Relaxed structures from a DFT study of interstitial H near the interface of orthorhombic HfO2(100) on amorphous SiO2

They can include metastable forms and reference structures, such as a clean host or a free molecule. Learned potentials proposed many of the starting structures, and made any amorphous part.

A periodic cell (HHf50O174Si37, charge -1), relaxed in r2SCAN:
262
Lattice="11.2608 0 0 0.0512 11.2991 0 0 0 25.829" pbc="T T T"
O 9.642 7.977 0.017
O 6.691 1.056 0.147
O 11.159 10.197 0.072
O 2.876 6.01 0.156
O 4.963 7.601 0.191
O 7.244 8.855 0.223
O 9.261 1.886 0.302
O 0.344 6.78 0.328
O 4.829 4.12 0.419
O 2.443 10.912 0.403
Hf 9.079 4.114 0.932
Hf 2.38 1.829 0.959
Hf 1.093 4.97 0.965
Hf 3.554 9.295 1.103
Hf 5.855 2.772 1.349
Hf 4.615 5.863 1.293
Hf 11.213 8.569 1.256
Hf 6.784 10.665 1.277
Hf 8.168 7.373 1.376
Hf 10.389 0.578 1.472
O 4.204 1.57 1.789
O 10.873 3.697 1.83
O 6.569 6.124 1.828
O 8.715 10.704 1.775
O 1.847 8.436 1.883
O 7.66 3.324 2.392
O 2.015 3.372 2.437
O 5.283 10.061 2.417
O 0.935 1.06 2.454
O 8.872 5.563 2.545
O 3.192 5.55 2.648
O 4.179 7.855 2.615
O 9.817 7.889 2.567
O 6.449 1.023 2.732
O 10.917 10.178 2.728
O 0.706 6.105 2.909
O 7.392 8.61 2.919
O 5.286 3.973 3.024
O 2.998 10.652 3.049
O 9.77 1.668 3.099
Hf 4.586 0.489 3.606
Hf 0.266 2.826 3.599
Hf 7.047 5.075 3.608
Hf 2.418 7.301 3.593
Hf 9.086 9.578 3.829
Hf 7.927 1.855 3.998
Hf 3.433 4.055 4.026
Hf 10.28 6.252 4.001
Hf 1.221 10.796 3.978
Hf 5.613 8.502 4.055
O 5.757 6.447 4.405
O 3.481 1.952 4.458
O 10.293 4.202 4.511
O 1.161 8.717 4.463
O 8.135 11.197 4.519
O 0.499 1.26 5.01
O 9.628 7.977 5.041
O 7.272 3.572 5.051
O 2.755 5.784 5.105
O 3.684 8.087 5.114
O 5.099 10.289 5.053
O 1.667 3.517 5.215
O 8.409 5.813 5.17
O 6.138 1.32 5.305
O 10.629 10.311 5.302
O 7.423 9.026 5.43
O 4.663 4.253 5.72
O 0.2 6.456 5.726
O 2.464 11.017 5.715
O 9.133 2.049 5.771
H 5.647 8.04 6.05
Hf 4.583 6.419 6.228
Hf 0.077 8.568 6.247
Hf 6.867 10.914 6.249
Hf 2.303 1.766 6.251
Hf 9.08 4.087 6.278
Hf 10.319 0.634 6.591
Hf 5.834 2.899 6.646
Hf 1.399 5.097 6.641
Hf 8.05 7.408 6.556
Hf 3.668 9.613 6.586
O 6.425 6.108 7.095
O 1.905 8.519 7.133
O 4.114 1.731 7.174
O 10.908 3.944 7.162
O 8.642 10.856 7.211
O 0.834 1.123 7.577
O 9.83 7.935 7.613
O 5.435 10.2 7.627
O 7.626 3.426 7.71
O 3.171 5.648 7.684
O 8.771 5.663 7.806
O 10.995 10.163 7.819
O 2.002 3.366 7.917
O 4.225 7.956 7.871
O 6.505 1.167 7.952
O 0.765 6.232 8.341
O 7.468 8.529 8.269
O 9.752 1.743 8.444
O 5.25 3.912 8.443
O 3.084 10.769 8.355
Hf 9.196 9.708 8.846
Hf 4.728 0.643 8.918
Hf 0.191 2.877 8.92
Hf 6.929 5.193 8.882
Hf 2.481 7.393 8.856
Hf 1.229 10.784 9.114
Hf 10.17 6.404 9.15
Hf 7.907 1.922 9.32
Hf 3.422 4.035 9.316
Hf 5.67 8.681 9.267
O 5.675 6.576 9.666
O 1.209 8.732 9.651
O 10.281 4.333 9.815
O 3.524 1.949 9.966
O 8.236 11.214 9.955
O 0.644 1.217 10.083
O 2.719 5.817 10.246
O 9.559 8.143 10.206
O 5.133 10.437 10.233
O 10.665 10.346 10.335
O 7.278 3.7 10.396
O 8.38 5.957 10.368
O 3.871 8.172 10.53
O 6.16 1.452 10.6
O 1.597 3.533 10.604
O 6.976 8.916 10.93
O 4.633 4.29 11.047
O 11.26 6.548 11.005
O 2.26 10.811 11.097
O 9.11 2.202 11.152
Hf 4.452 6.383 11.416
Hf 0.132 8.643 11.412
Hf 2.175 1.554 11.474
Hf 9.017 4.263 11.464
Hf 6.719 10.93 11.631
Hf 9.948 0.411 11.65
Hf 1.234 5.259 11.823
Hf 8.214 7.538 11.809
Hf 5.901 3.041 12.074
O 6.372 6.334 12.136
O 1.816 8.219 12.293
Hf 3.349 9.478 12.265
O 10.818 3.983 12.496
O 0.29 1.476 12.591
O 8.445 11.03 12.572
O 3.012 5.794 12.807
O 3.475 1.003 12.927
O 9.874 8.163 12.862
O 10.979 10.297 12.911
O 8.773 5.79 12.957
O 5.178 10.348 13.048
O 6.095 1.26 13.103
O 1.905 3.275 13.231
O 7.463 3.784 13.205
O 4.612 7.712 13.152
Si 0.292 2.867 13.385
Si 6.096 7.202 13.549
O 7.285 8.246 13.522
O 4.551 3.41 13.573
Si 4.792 0.506 13.742
O 0.801 5.84 13.757
Si 10.325 9.264 13.989
Si 7.815 5.133 14.114
O 2.735 9.854 14.154
Si 2.283 6.11 14.294
Si 3.167 3.499 14.353
O 6.484 5.987 14.6
O 0.329 8.709 14.817
O 11.019 2.69 14.854
Si 1.907 8.911 15.149
O 9.196 9.604 15.104
O 2.89 4.872 15.153
O 2.558 7.422 15.171
O 4.759 0.669 15.375
O 2.84 2.335 15.443
O 8.707 4.964 15.451
O 0.4 0.295 15.957
Si 11.045 1.764 16.174
Si 4.085 1.819 16.331
O 9.505 7.345 16.413
O 5.026 3.152 16.502
O 9.491 1.562 16.579
Si 9.21 8.936 16.593
Si 9.401 5.759 16.689
O 1.836 9.512 16.678
O 10.797 5.01 17.039
Si 0.602 10.455 17.127
O 0.565 2.62 17.304
O 7.471 3.087 17.262
O 7.784 9.139 17.394
O 10.449 9.66 17.375
Si 6.011 3.586 17.707
O 3.663 1.389 17.845
Si 8.66 2.172 17.818
Si 11.056 3.801 18.102
O 6.068 5.161 18.113
O 8.609 5.563 18.07
O 0.935 11.28 18.486
O 8.002 0.962 18.649
O 9.695 3.093 18.673
Si 7.069 8.901 18.858
O 5.545 2.753 19.011
Si 7.317 5.799 18.97
O 5.453 9.048 19.137
Si 4.239 1.851 19.31
O 0.675 4.306 19.332
O 7.302 7.369 19.271
O 1.28 6.883 19.663
Si 8.414 0.09 19.941
O 7.785 9.931 19.88
Si 0.333 10.923 19.944
O 10.046 11.27 19.995
O 4.703 0.542 20.11
O 0.52 9.339 20.059
O 3.28 2.66 20.359
O 7.457 5.043 20.384
Si 1.166 5.422 20.359
O 3.073 8.733 20.367
Si 1.545 8.219 20.547
Si 4.683 8.778 20.564
O 2.635 5.095 20.912
O 0.978 0.436 21.135
O 7.969 0.889 21.246
O 5.079 4.34 21.184
O 5.177 7.42 21.298
Si 3.565 3.894 21.414
O 0.182 5.515 21.645
Si 4.679 0.175 21.693
Si 6.58 4.612 21.67
O 5.076 9.908 21.662
O 1.091 7.925 22.076
O 7.23 3.261 22.248
O 3.252 0.409 22.347
Si 7.23 1.666 22.418
O 5.73 1.078 22.524
Si 1.682 0.648 22.562
O 6.501 5.776 22.794
Si 0.46 6.613 22.817
Si 5.452 7.017 22.852
O 3.376 3.655 23.009
O 1.393 2.132 23.138
O 4.075 6.663 23.6
O 10.36 6.777 23.66
O 6.147 8.23 23.694
O 1.224 10.873 23.672
O 8.076 1.386 23.77
O 1.617 6.196 23.842
Si 2.513 2.84 24.126
Si 2.831 6.948 24.64
O 3.309 1.72 24.949
O 2.684 8.477 25.128
Si 5.859 8.67 25.21
Si 7.892 1.9 25.269
Si 10.153 6.439 25.253
Si 1.132 11.049 25.264
O 1.872 3.569 25.479
O 10.649 4.791 25.493
O 7.401 3.405 25.601
O 5.171 10.082 25.615
O 0.566 1.217 25.769
O 8.599 5.88 25.766

A periodic cell (HHf50O174Si37, charge -1), relaxed in r2SCAN:
262
Lattice="11.2608 0 0 0.0512 11.2991 0 0 0 25.829" pbc="T T T"
O 9.645 7.989 0.003
O 11.164 10.228 0.026
O 6.707 1.085 0.128
O 2.871 6.021 0.17
O 4.929 7.648 0.233
O 9.275 1.916 0.287
O 0.339 6.774 0.323
O 7.235 8.854 0.26
O 4.867 4.163 0.401
O 2.448 10.926 0.383
Hf 9.07 4.127 0.944
Hf 2.399 1.85 0.95
Hf 1.086 4.967 0.964
Hf 3.547 9.317 1.119
Hf 11.254 8.586 1.192
Hf 5.874 2.805 1.342
Hf 4.617 5.876 1.303
Hf 6.809 10.699 1.253
Hf 10.429 0.622 1.429
Hf 8.197 7.396 1.405
O 8.76 10.719 1.732
O 4.225 1.608 1.768
O 10.859 3.703 1.835
O 6.552 6.208 1.884
O 1.857 8.421 1.886
O 0.953 1.1 2.436
O 7.668 3.329 2.389
O 2.005 3.404 2.417
O 5.321 10.053 2.392
O 9.891 7.911 2.548
O 8.86 5.597 2.564
O 6.464 1.023 2.703
O 3.201 5.572 2.658
O 4.152 7.884 2.673
O 11 10.201 2.667
O 0.714 6.118 2.943
O 5.286 4.016 3.013
O 7.482 8.645 2.978
O 3.024 10.677 2.999
O 9.777 1.633 3.097
Hf 4.607 0.524 3.604
Hf 0.255 2.855 3.616
Hf 7.046 5.103 3.639
Hf 2.413 7.296 3.625
Hf 9.242 9.673 3.714
Hf 7.931 1.809 4
Hf 3.407 4.062 4.015
Hf 10.261 6.287 4.023
Hf 5.647 8.568 3.977
Hf 1.27 10.853 3.974
O 3.458 1.959 4.422
O 10.28 4.233 4.513
O 5.818 6.482 4.516
O 1.267 8.762 4.496
O 8.075 11.079 4.504
O 0.512 1.296 4.998
O 7.307 3.54 5.003
O 9.55 8.094 5.032
O 5.036 10.323 4.995
O 2.717 5.823 5.117
O 1.656 3.547 5.207
O 8.402 5.848 5.2
O 10.682 10.354 5.237
O 6.151 1.323 5.285
O 3.961 8.032 5.282
O 6.982 8.865 5.626
O 9.138 2.025 5.744
O 4.581 4.221 5.709
O 0.163 6.51 5.726
O 2.453 11.049 5.709
Hf 0.075 8.613 6.249
Hf 2.316 1.804 6.265
Hf 9.028 4.089 6.285
Hf 4.58 6.299 6.282
Hf 6.826 10.896 6.269
Hf 10.332 0.65 6.597
Hf 8.09 7.481 6.597
Hf 3.62 9.633 6.609
Hf 5.888 2.929 6.68
Hf 1.353 5.115 6.66
H 6.532 4.72 6.833
O 1.884 8.506 7.125
O 8.661 10.809 7.139
O 4.112 1.737 7.169
O 10.868 3.95 7.155
O 6.301 6.727 7.282
O 0.853 1.139 7.568
O 9.881 7.936 7.634
O 5.389 10.178 7.584
O 3.16 5.627 7.695
O 7.782 3.271 7.816
O 8.685 5.684 7.77
O 11.03 10.179 7.787
O 6.503 1.127 7.939
O 1.97 3.38 7.914
O 4.159 7.993 7.909
O 0.746 6.213 8.349
O 7.562 8.664 8.352
O 3.068 10.782 8.357
O 9.787 1.638 8.468
O 5.222 3.839 8.486
Hf 6.854 5.146 8.752
Hf 4.728 0.63 8.915
Hf 0.169 2.859 8.923
Hf 2.467 7.389 8.891
Hf 9.234 9.749 8.854
Hf 1.233 10.793 9.131
Hf 10.13 6.395 9.159
Hf 5.71 8.589 9.208
Hf 7.906 1.897 9.361
Hf 3.383 4.004 9.359
O 5.639 6.499 9.699
O 1.204 8.739 9.657
O 10.249 4.317 9.794
O 3.503 1.925 9.973
O 8.248 11.186 9.981
O 0.661 1.219 10.086
O 9.555 8.156 10.215
O 5.18 10.383 10.152
O 2.697 5.803 10.258
O 10.689 10.358 10.348
O 7.236 3.71 10.404
O 8.369 5.957 10.35
O 6.141 1.424 10.589
O 1.581 3.527 10.606
O 3.859 8.142 10.564
O 11.236 6.537 10.99
O 6.924 8.857 10.968
O 4.579 4.249 11.077
O 2.277 10.798 11.116
O 9.093 2.194 11.156
Hf 8.977 4.269 11.448
Hf 4.445 6.354 11.438
Hf 0.105 8.636 11.415
Hf 2.169 1.541 11.495
Hf 6.689 10.878 11.614
Hf 9.913 0.395 11.668
Hf 1.209 5.257 11.831
Hf 8.194 7.518 11.81
Hf 5.889 3.027 12.077
O 6.359 6.297 12.161
O 1.778 8.184 12.304
Hf 3.328 9.421 12.276
O 10.8 3.974 12.476
O 0.267 1.464 12.591
O 8.413 10.994 12.574
O 2.984 5.779 12.823
O 9.86 8.143 12.868
O 10.955 10.283 12.918
O 3.462 1.022 12.953
O 8.761 5.769 12.957
O 5.139 10.338 13.025
O 6.084 1.239 13.091
O 1.89 3.26 13.231
O 7.458 3.759 13.213
O 4.602 7.682 13.183
Si 0.271 2.864 13.373
O 7.279 8.211 13.547
O 4.55 3.407 13.594
Si 6.089 7.17 13.571
Si 4.781 0.497 13.738
O 0.771 5.82 13.768
Si 10.302 9.247 13.994
Si 7.809 5.109 14.119
O 2.716 9.822 14.164
Si 2.254 6.088 14.308
Si 3.155 3.482 14.356
O 6.479 5.954 14.622
O 11.005 2.693 14.846
O 0.303 8.699 14.832
O 9.174 9.601 15.103
O 2.861 4.848 15.164
O 2.523 7.398 15.192
Si 1.883 8.89 15.162
O 4.76 0.653 15.374
O 2.837 2.318 15.45
O 8.714 4.953 15.452
O 0.394 0.293 15.945
Si 11.045 1.765 16.163
Si 4.088 1.804 16.329
O 9.485 7.346 16.42
O 5.027 3.138 16.506
O 9.492 1.558 16.574
Si 9.188 8.937 16.592
Si 9.397 5.757 16.688
O 1.812 9.502 16.688
O 10.799 5.019 17.041
Si 0.58 10.455 17.118
O 0.566 2.625 17.29
O 7.475 3.081 17.263
O 7.762 9.145 17.392
O 10.424 9.668 17.376
Si 6.013 3.578 17.705
O 3.674 1.375 17.849
Si 8.667 2.168 17.814
Si 11.06 3.803 18.094
O 6.067 5.152 18.116
O 8.608 5.555 18.072
O 0.907 11.293 18.472
O 8.018 0.952 18.645
O 9.701 3.091 18.668
Si 7.06 8.903 18.86
O 5.555 2.746 19.013
Si 7.315 5.797 18.967
O 5.448 9.055 19.158
Si 4.248 1.845 19.31
O 0.679 4.309 19.325
O 7.289 7.368 19.259
O 1.275 6.891 19.668
Si 8.416 0.085 19.942
O 7.79 9.924 19.881
Si 0.335 10.937 19.939
O 10.047 11.267 20.034
O 4.718 0.543 20.12
O 0.538 9.356 20.062
O 3.29 2.661 20.355
O 7.462 5.061 20.392
Si 1.166 5.425 20.353
O 3.077 8.729 20.396
Si 1.544 8.224 20.555
Si 4.685 8.784 20.587
O 2.639 5.101 20.9
O 1.003 0.468 21.105
O 7.951 0.891 21.236
O 5.083 4.354 21.171
O 5.186 7.429 21.324
Si 3.571 3.902 21.401
O 0.187 5.509 21.645
Si 4.691 0.184 21.703
Si 6.58 4.622 21.67
O 5.078 9.914 21.686
O 1.075 7.927 22.081
O 7.23 3.27 22.243
O 3.263 0.435 22.347
Si 7.234 1.675 22.412
Si 1.693 0.677 22.536
O 5.737 1.085 22.542
O 6.491 5.77 22.812
Si 0.455 6.608 22.816
Si 5.453 7.019 22.876
O 3.386 3.674 23
O 1.398 2.157 23.123
O 4.073 6.684 23.629
O 1.231 10.896 23.639
O 10.351 6.766 23.657
O 6.158 8.218 23.73
O 8.099 1.406 23.756
O 1.613 6.199 23.846
Si 2.519 2.86 24.113
Si 2.815 6.959 24.654
O 3.316 1.742 24.938
O 2.645 8.489 25.14
Si 7.908 1.929 25.25
Si 5.854 8.683 25.234
Si 1.149 11.071 25.23
Si 10.142 6.441 25.251
O 1.878 3.588 25.469
O 10.635 4.792 25.494
O 7.414 3.43 25.587
O 5.186 10.11 25.61
O 0.587 1.243 25.74
O 8.592 5.899 25.793

A periodic cell (HHf50O174Si37, charge -1), relaxed in r2SCAN:
262
Lattice="11.2608 0 0 0.0512 11.2991 0 0 0 25.829" pbc="T T T"
O 11.169 10.214 0.048
O 2.869 5.984 0.135
O 9.632 7.964 0.082
O 6.723 1.01 0.204
O 4.93 7.574 0.208
O 9.281 1.892 0.255
O 0.35 6.777 0.33
O 7.244 8.764 0.275
O 4.808 4.068 0.401
O 2.46 10.899 0.397
Hf 9.095 4.078 0.895
Hf 2.394 1.849 0.96
Hf 1.09 4.972 0.979
Hf 3.549 9.264 1.066
Hf 11.221 8.578 1.22
Hf 4.593 5.795 1.28
Hf 6.82 10.573 1.326
Hf 10.431 0.65 1.441
Hf 5.879 2.765 1.367
Hf 8.16 7.307 1.51
O 8.804 10.772 1.739
O 4.207 1.591 1.799
O 10.911 3.59 1.774
O 6.551 6.073 1.776
O 1.85 8.407 1.875
O 7.653 3.31 2.419
O 5.201 10.068 2.372
O 0.96 1.094 2.465
O 2.028 3.388 2.454
O 9.026 5.439 2.459
O 3.134 5.566 2.622
O 4.155 7.851 2.643
O 9.859 7.936 2.609
O 11.006 10.208 2.684
O 6.449 0.987 2.764
O 7.392 8.988 2.854
O 5.257 4.049 2.996
O 0.674 6.118 2.955
O 9.764 1.633 3.136
O 2.981 10.677 3.066
H 7.826 6.959 3.464
Hf 4.562 0.51 3.596
Hf 0.253 2.857 3.607
Hf 7.087 5.184 3.609
Hf 2.392 7.304 3.595
Hf 9.234 9.723 3.694
Hf 5.62 8.564 3.948
Hf 7.899 1.846 4.014
Hf 3.421 4.074 4.001
Hf 10.19 6.301 4.007
Hf 1.244 10.86 3.993
O 3.477 1.979 4.471
O 10.298 4.211 4.526
O 5.724 6.484 4.477
O 1.23 8.755 4.502
O 8.09 11.1 4.572
O 0.498 1.312 5.034
O 5.053 10.323 5.011
O 7.254 3.592 5.053
O 2.729 5.824 5.102
O 9.496 8.121 5.068
O 1.665 3.558 5.225
O 3.905 8.08 5.242
O 6.143 1.314 5.331
O 8.473 5.776 5.274
O 10.671 10.362 5.263
O 4.623 4.251 5.741
O 0.146 6.523 5.72
O 6.913 8.784 5.658
O 2.448 11.064 5.744
O 9.105 2.03 5.777
Hf 4.545 6.336 6.25
Hf 0.059 8.607 6.244
Hf 2.292 1.821 6.269
Hf 9.071 4.061 6.297
Hf 6.823 10.869 6.261
Hf 10.313 0.645 6.6
Hf 5.833 2.893 6.642
Hf 1.343 5.135 6.633
Hf 8.085 7.408 6.583
Hf 3.63 9.654 6.598
O 6.386 6.213 7.109
O 1.9 8.53 7.132
O 4.105 1.746 7.194
O 10.898 3.969 7.179
O 8.628 10.797 7.18
O 0.822 1.146 7.593
O 9.857 7.94 7.642
O 5.388 10.213 7.64
O 7.599 3.438 7.721
O 3.129 5.653 7.679
O 4.257 7.956 7.847
O 10.989 10.183 7.809
O 1.982 3.386 7.922
O 8.736 5.675 7.85
O 6.497 1.162 7.96
O 0.754 6.249 8.349
O 7.489 8.537 8.335
O 9.731 1.752 8.437
O 5.231 3.953 8.432
O 3.064 10.78 8.385
Hf 4.716 0.654 8.933
Hf 0.181 2.887 8.933
Hf 6.913 5.214 8.893
Hf 2.488 7.412 8.853
Hf 9.186 9.714 8.861
Hf 1.211 10.799 9.128
Hf 10.16 6.414 9.171
Hf 7.889 1.934 9.331
Hf 3.407 4.042 9.324
Hf 5.67 8.686 9.273
O 5.664 6.588 9.684
O 1.201 8.74 9.653
O 10.267 4.34 9.827
O 3.507 1.963 9.977
O 8.226 11.224 9.957
O 0.62 1.23 10.1
O 2.711 5.829 10.243
O 9.551 8.153 10.229
O 5.128 10.444 10.241
O 10.658 10.355 10.341
O 7.26 3.716 10.4
O 8.366 5.968 10.393
O 3.857 8.183 10.525
O 6.144 1.465 10.605
O 1.582 3.543 10.61
O 11.252 6.557 11.016
O 6.955 8.924 10.964
O 4.618 4.299 11.051
O 2.243 10.823 11.111
O 9.092 2.21 11.157
Hf 4.438 6.394 11.424
Hf 0.124 8.652 11.42
Hf 2.161 1.564 11.489
Hf 9.001 4.274 11.477
Hf 6.707 10.937 11.641
Hf 9.939 0.421 11.657
Hf 1.223 5.267 11.832
Hf 8.201 7.547 11.828
Hf 5.885 3.052 12.082
O 6.355 6.336 12.151
O 1.81 8.225 12.297
Hf 3.339 9.487 12.272
O 10.805 3.993 12.504
O 0.275 1.486 12.604
O 8.435 11.038 12.577
O 3 5.8 12.814
O 3.465 1.013 12.934
O 9.867 8.168 12.873
O 10.967 10.304 12.916
O 8.759 5.796 12.974
O 6.083 1.27 13.108
O 5.167 10.357 13.056
O 1.892 3.283 13.238
O 7.45 3.789 13.211
O 4.599 7.723 13.157
Si 0.277 2.879 13.396
O 7.273 8.243 13.548
O 4.537 3.42 13.579
Si 6.08 7.203 13.562
Si 4.781 0.515 13.749
O 0.79 5.848 13.765
Si 10.316 9.271 13.998
Si 7.798 5.137 14.126
O 2.725 9.862 14.159
Si 2.272 6.118 14.302
Si 3.154 3.507 14.361
O 6.463 5.984 14.613
O 0.322 8.717 14.822
O 11.006 2.701 14.865
O 9.186 9.608 15.11
O 2.878 4.879 15.161
O 2.55 7.431 15.177
Si 1.899 8.92 15.156
O 4.746 0.675 15.381
O 2.827 2.341 15.447
O 8.692 4.964 15.461
O 0.388 0.299 15.956
Si 11.034 1.767 16.181
Si 4.071 1.825 16.337
O 9.497 7.346 16.415
O 5.012 3.158 16.505
O 9.479 1.559 16.583
Si 9.198 8.936 16.598
Si 9.392 5.76 16.695
O 1.827 9.522 16.684
O 10.788 5.009 17.043
Si 0.589 10.461 17.129
O 0.553 2.622 17.311
O 7.458 3.082 17.261
O 7.771 9.134 17.397
O 10.438 9.661 17.377
Si 6 3.586 17.709
O 3.649 1.392 17.848
Si 8.647 2.169 17.821
Si 11.042 3.802 18.11
O 6.061 5.16 18.115
O 8.603 5.562 18.076
O 0.915 11.294 18.483
O 7.99 0.958 18.652
O 9.68 3.092 18.675
Si 7.055 8.893 18.862
O 5.536 2.75 19.011
Si 7.309 5.794 18.975
O 5.439 9.034 19.142
Si 4.231 1.848 19.313
O 0.653 4.306 19.344
O 7.295 7.364 19.276
O 1.264 6.88 19.677
Si 8.4 0.082 19.943
O 7.767 9.925 19.881
Si 0.323 10.929 19.943
O 10.031 11.254 19.995
O 4.698 0.533 20.102
O 0.532 9.348 20.052
O 3.274 2.656 20.362
O 7.451 5.032 20.383
Si 1.141 5.421 20.375
O 3.068 8.71 20.39
Si 1.533 8.217 20.559
Si 4.678 8.764 20.575
O 2.608 5.085 20.928
O 0.957 0.456 21.13
O 5.067 4.344 21.174
O 7.958 0.877 21.25
O 5.189 7.412 21.306
Si 3.556 3.892 21.418
Si 4.67 0.167 21.686
Si 6.571 4.596 21.666
O 0.147 5.524 21.654
O 5.069 9.9 21.666
O 1.054 7.934 22.083
O 7.218 3.245 22.242
O 3.239 0.412 22.325
Si 7.214 1.651 22.42
O 5.712 1.073 22.519
Si 1.675 0.661 22.551
O 6.497 5.751 22.798
Si 0.43 6.62 22.828
Si 5.457 6.996 22.858
O 3.384 3.653 23.014
O 1.391 2.144 23.132
O 4.071 6.647 23.593
O 10.343 6.795 23.688
O 6.161 8.188 23.715
O 1.232 10.879 23.658
O 8.046 1.361 23.774
O 1.605 6.186 23.825
Si 2.513 2.842 24.128
Si 2.821 6.927 24.624
O 3.303 1.714 24.944
O 2.667 8.459 25.107
Si 5.877 8.614 25.235
Si 7.874 1.863 25.279
Si 10.126 6.446 25.28
Si 1.156 11.05 25.251
O 1.876 3.573 25.483
O 10.648 4.798 25.5
O 7.377 3.369 25.612
O 5.21 10.041 25.616
O 0.604 1.226 25.753
O 8.583 5.881 25.783
